When the (015) surface of Mn2Cu (space group #71) is calculated with r2SCAN meta-GGA, the work function is 4.38 eV.